Crystal  Case  Functional  Remark  Result
α-cristobalite SiO2(101) with 4.9 Q³ silanols/nm²  Si atom (in C3H7ClSi; bonded to C and Cl, and to O of the surface) of the adsorbed product of the step O-Si(nPr)Cl2* + H → O-Si(nPr)Cl* + HCl (earlier: Si(nPr)Cl3 binds at O-H and loses Cl as HCl), coverage 0.61 per nm²  HSE06 ΔSCF on r2SCAN+rVV10 geometries  its lab check passed, but had no case like this; the product may have lower forms  binding energy E_b of the silicon 2p3/2 level with respect to the vacuum level of the surface without adsorbates (calibrated to one measured line) 107.79 eV; silicon 2p3/2 core-electron binding energy shift (ΔCEBE) from the same level in the substrate -0.91 eV
p(2×2) asymmetric-dimer reconstruction of clean Si(100)  Si atom (in CH3Cl2Si; bonded to C and 2 Cl, and to Si of the surface) of reacted SiMeCl3 (split into CH3Cl2Si (on Si) and Cl (on Si)), coverage 0.85 per nm²  PBEsol ΔSCF on r2SCAN+rVV10 geometries  its lab check passed, but had no case like this; other products may be lower  binding energy E_b of the silicon 2p3/2 level with respect to the vacuum level of the surface without adsorbates (calibrated to one measured line) 106.51 eV; silicon 2p3/2 core-electron binding energy shift (ΔCEBE) from the same level in the substrate 2.17 eV
CoSi2(111) (bare, Si-Co-Si termination)  surface Si atom (bonded to 3 Co and 3 Si, and to Cl of the adsorbate; 0.1 Å below the adsorbate-free surface's top heavy atom) beside reacted SiMe2Cl2 (split into C2H6ClSi (on Co) and Cl (on Co and Si)), coverage 0.91 per nm²  RPBE ΔSCF on r2SCAN+rVV10 geometries  its lab check passed, but had no case like this; other products may be lower  Si 2p3/2 XPS peak position on a Fermi-referenced binding-energy scale calibrated with one measured line 99.58 eV; silicon 2p3/2 core-electron binding energy shift (ΔCEBE) from the same level in the substrate 0.08 eV
bare NiSi(010), in the setting Pnma, whose b is the shortest axis  surface Si atom (bonded to 3 Ni, and to 2 O of the adsorbate; 0.3 Å above the adsorbate-free surface's top heavy atom) beside reacted O3 (split into O (on Si) and 2 × O (on Ni and Si)), coverage 0.89 per nm²  PBEsol ΔSCF on r2SCAN+rVV10 geometries  its lab check passed, but had no case like this; the thin slab distorts; the surface is metastable, as it has a lower form; other products may be lower  Si 2p3/2 XPS peak position on a Fermi-referenced binding-energy scale calibrated with one measured line 100.83 eV; silicon 2p3/2 core-electron binding energy shift (ΔCEBE) from the same level in the substrate 1.07 eV